Simulation summary

compound, case, method, remark, result
H-terminated Si(100)-(2×1) (one H per dimer atom), "band of the Si-Cl stretch of Cl bonded to Si (mixed with the Si-Si stretch of Si bonded to three Cl and Si; one mode per cell) at the reacting site after the step Si-H* + SiCl4 → Si-SiCl3* + HCl, supercell cross-section 1.2 nm²", rev-vdW-DF2, the product may have lower forms, mean length of the stretching bonds 2.070 Å
"β-Si3N4(0001) (NH2: 6.0 nm⁻², NH: 6.0 nm⁻²)", "band of the Mo-N stretch of N bonded to Mo and Si (mixed with the twist of NH2 bonded to two Si; one mode per cell) at the reacting site before the step N-MoCl4* + NH3 → N-MoCl3(NH2)* + HCl (earlier: MoCl5 binds at N-H and loses Cl as HCl; one surface proton had also moved), supercell cross-section 1.5 nm²", rev-vdW-DF2, -, mean length of the stretching bonds 1.737 Å
H-terminated Ge(111), "band of the Ge-H stretch of GeH bonded to three Ge (one mode per cell) at the reacting site before the step GeH3(g) + H* → GeH4(g) (at a surface Ge atom), supercell cross-section 1.2 nm²", GGA-PBEsol, -, mean length of the stretching bonds 1.553 Å
"hydroxylated α-Al2O3(0001), with 15.3 bridging OH per nm²", "band of the Al-O stretch of OH bonded to two Al (mixed with the bend of OH bonded to two Al; motion of the slab's own bonds; 5 modes per cell) at the reacting site before the step O-H* + O-HfCl3* → (O)2HfCl2* + HCl (earlier: HfCl4 binds at O-H and loses Cl as HCl), 1.4 nm² cell", r²SCAN+rVV10, -, mean length of the stretching bonds 1.803 Å; Cartesian force constant between the bond's two atoms (along the bond) 11.8 eV/Å²
(101) surface of α-cristobalite SiO2 with 4.9 Q³ silanols/nm², "band of the antisymmetric C-H stretch of CH3 bonded to O (6 modes per cell) at the reacting site after the step O-H* + Hf(OMe)4 → O-Hf(OMe)3* + MeOH, supercell cross-section 1.6 nm²", r²SCAN+rVV10, the product may have lower forms, mean length of the stretching bonds 1.095 Å; Cartesian force constant between the bond's two atoms (along the bond) 29.1 eV/Å²
"hydroxylated monoclinic HfO2(-111), with 2.3 terminal OH and 2.3 bridging OH per nm²", "band of the S-C stretch of CH2 bonded to C and S (mixed with the rock of CH3 bonded to C; skeletal bend at Hf bonded to six O and S; one mode per cell) at the reacting site after the step OH* + EtSH → SEt* + H2O, 1.3 nm² cell", r²SCAN+rVV10, the product may have lower forms, mean length of the stretching bonds 1.828 Å; Cartesian force constant between the bond's two atoms (along the bond) 11.3 eV/Å²; share of the named motion in the band 58 %
clean Si0.75Ge0.25(001)-2×1, "band of the antisymmetric Si-Cl stretch of Cl bonded to Si (one mode per cell) at the reacting site after the step SiH2Cl2(g) → SiHCl2* + H* (at the two atoms of one dimer (bare Si and bare Si)), supercell cross-section 2.4 nm²", r²SCAN+rVV10, the product may have lower forms, mean length of the stretching bonds 2.053 Å; Cartesian force constant between the bond's two atoms (along the bond) 14.6 eV/Å²
bare copper (111) substrate, "band of the Cu-S stretch of S bonded to C and two Cu (mixed with the skeletal bend at S bonded to C and two Cu; skeletal bend at CH2 bonded to C and S; one mode per cell) at the reacting site after the step EtSH → SEt* + H* (EtSH dissociates at a bond to H), supercell cross-section 0.9 nm²", rev-vdW-DF2, the product may have lower forms, mean length of the stretching bonds 2.265 Å